At the PBEsol on rescaled r²SCAN geometries level, a freestanding (0001) thin film (t = 1.03 nm) of intermetallic Pd2Al3 [P-3m1] (10 atomic layers, both faces Al-terminated and cut 1.02 Å above the next Pd layer) shows a N(EF) of 0.197 states/(eV atom).
At the PBEsol on rescaled r²SCAN geometries level, a freestanding (111) thin film (t = 0.39 nm) of TaC (tantalum monocarbide) [Fm-3m] (3 atomic layers, both faces Ta-terminated) shows a N(EF) of 0.886 states/(eV atom).
According to LDA on PBEsol geometries, randomly placed F atoms on Ir sites in Ir [Fm-3m] (2.9 per 100 lattice sites) (remark: many defects may have changed form on relaxing; not fully relaxed) has a N(EF) of 0.90 states/(eV atom).
According to r²SCAN on PBEsol geometries, Cl randomly substituted for Mo in Mo (molybdenum) [Im-3m] (12.0 per 100 lattice sites) (remark: many defects may have changed form on relaxing) has a N(EF) of 0.61 states/(eV atom).
According to PBEsol on rescaled r²SCAN geometries, a freestanding (110) thin film (t = 1.75 nm) of HfN (hafnium mononitride) [Fm-3m] (11 atomic layers) has a N(EF) of 0.358 states/(eV atom).
At the PBEsol on rescaled r²SCAN geometries level, a freestanding [111]-oriented nanowire, 0.87 nm in diameter, of RuSi (ruthenium monosilicide) [Pm-3m] (24 atoms per repeat, as Ru12Si12) shows a N(EF) of 0.716 states/(eV atom).
At the RPBE on rescaled r²SCAN geometries level, a freestanding (111) thin film (t = 0.38 nm) of TaN (tantalum mononitride) [Fm-3m] (3 atomic layers, both faces Ta-terminated) shows a N(EF) of 0.437 states/(eV atom).
According to PBEsol + non-self-consistent spin-orbit coupling on rescaled r²SCAN geometries, a freestanding (10-10) thin film (t = 1.68 nm) of Pd2Si (palladium silicide) [P-62m] (21 atomic layers, both faces Pd-terminated and cut 0.34 Å above the next Si layer) has a N(EF) of 0.206 states/(eV atom).
According to LDA on PBEsol geometries, S randomly substituted for Cu in Cu (copper) [Fm-3m] (12.0 per 100 lattice sites) has a N(EF) of 0.27 states/(eV atom).
At the RPBE on rescaled r²SCAN geometries level, a freestanding (10-10) thin film (t = 1.17 nm) of Ru (ruthenium metal) [P6_3/mmc] (10 atomic layers, both faces Ru-terminated and cut 0.78 Å above the next layer, with 8.7 F atoms/nm² adsorbed in an ordered layer on the top face) (remark: functionals differ widely on its moments) shows an electronic density of states D(EF) per atom of the conducting material of 1.25 states/(eV atom).
According to r2SCAN, a freestanding (010) thin film (t = 0.39 nm) of intermetallic Cu3Al [Pmmn] (with the a axis shorter than b, 3 atomic layers, both faces Al/Cu-terminated) has a N(EF) of 0.381 states/(eV atom).
At the PBEsol on rescaled r²SCAN geometries level, a freestanding [0001]-oriented nanowire, 0.97 nm in diameter, of intermetallic Pt2Al3 [P-3m1] (24 atoms per repeat, as Al14Pt10) shows a N(EF) of 0.375 states/(eV atom).